Simulation summary

- reaction Mo(NH3)Cp2* → Mo(NH3)(Cp)* + (Cp)* on Mo/N-terminated β-Mo2N(001): RPBE//rev-vdW-DF2 (remark: an adsorbate's ring lies on the surface, and has nearly left its metal; the barrier may be far too high, as the path may not begin at the reactant's lowest pose; no saddle was found on the path; the top lies below the separated reactants or products) energy of the highest point on the proposed path relative to the adsorbed reactant -0.03 eV
- CO(ad) → C(ad) + O(ad) on Mo(321) (CO precoverage: 9.0 nm⁻²), 1.11 nm² of surface per periodic cell: r2SCAN+rVV10//rev-vdW-DF2 (remark: the same calculation in rev-vdW-DF2 missed its lab check on clean surfaces' barriers; the surface itself rearranges; the layer rearranges into a lower form than its reference; the layer has a lower arrangement that the search missed; counts from the reactant's rearranged layer; the search may have missed a lower arrangement of the layer; no saddle was found on the path) energy of the highest point on the proposed path relative to the adsorbed reactant 0.01 eV
- dissociation of adsorbed AlFI2 into AlFI* and I* on Al-terminated NiAl(100): optB88-vdW//rev-vdW-DF2 (remark: the same calculation in rev-vdW-DF2 missed its lab check; no saddle, as the path falls straight to the products; the top lies below the separated reactants or products) energy of the highest point on the proposed path relative to the adsorbed reactant -0.01 eV, E_max(proposed path) − E(gas-phase reactant) -3.06 eV